Computed values

With r2SCAN, we obtain for GdPS (Pnma) a spacing between the uppermost valence band and the next one of like spin of 0.00 eV.
Calculations on As1 Fe2 N1 Sr1 (Cmcm, No. 63) with r2SCAN yield a shear modulus μ of 68.3 GPa, a Young's modulus E of 166 GPa, a lateral contraction ratio ν of 0.21, a density of 6.15 g/cm³, an inverse volume compressibility of 96.4 GPa and a universal elastic anisotropy index of 0.30.
With r2SCAN, we obtain for Ni10 Y1 Zr1 (Pmmm, No. 47) an average Bader volume of Y of 14.0 Å^3, an average Bader volume of Zr of 13.6 Å^3 and an average Bader volume of Ni of 12.7 Å^3.
Calculations on Pt1 Y6 Zn5 (Cmmm, No. 65) with r2SCAN yield a minimum yttrium–zinc bond distance d_min of 3.01 Å and a minimum yttrium–platinum bond distance d_min of 3.02 Å.
With r2SCAN, we obtain for Ni2 Sc2 Y1 (Cmc21, No. 36) a minimum scandium–nickel bond distance d_min of 2.50 Å and a minimum yttrium–nickel bond distance d_min of 2.98 Å.
With r2SCAN, we obtain for Zr4CSb2P (P-3m1) a reflectance trough wavelength of 650 nm and a R_min at the reflectivity dip of 48 %.
Calculations on F6 Li1 Lu1 Rb2 (Fm-3m, No. 225) with HSE06 yield a calculated bandgap energy of 9.2 eV.
Calculations on Cs2Li2NiF6 (C2/m) with r2SCAN+U yield a hole effective mass at 14 degrees from the direction perpendicular to the ab plane of 22 m_0, an effective hole mass parallel to b of 28 m_0 and a mh at 14° to [100] of 31 m_0.